Calculated properties

Crystal & Case & Method & Remark & Common logarithm of the reaction probability per surface collision from the gas phase at 300 °C, layer blocking not included \\
\hline
reaction Ru(cymene)(tmm)* → Ru(tmm)* + cymene* on Ru(0001) precovered with 1.9 tmm per nm² & 1.59 nm² cell, cymene: p-cymene, tmm: trimethylenemethane & harmonic transition-state theory on RPBE//rev-vdW-DF2 & DFT didn't follow the whole path; may be too fast, as any rise to the separated fragments isn't counted & -27.3 \\